Computed values

Calculations on CoSnSb (F-43m) with DFT-HSE06 yield a formation enthalpy of 0.11 eV/atom.